First-principles data

r2SCAN gives Ca2La4CoNi3 (Cm) a mean distance from Ni to its 9 nearest neighbours of 2.919 Å and a mean distance from Co to its 9 nearest neighbours of 2.905 Å.